crystal  method  remark  Cl-B separation at the saddle point for the dissociating bond [Å]  net QTAIM charge on the adsorbate in the transition state [e]  zero-point energy correction to the forward activation energy [eV]
the reaction BCl2* → BCl* + Cl* on Co(0001)  rev-vdW-DF2  the saddle has no imaginary mode on a rigid slab; the saddle is mainly another motion than the bond's breaking  1.91  -0.40  -0.01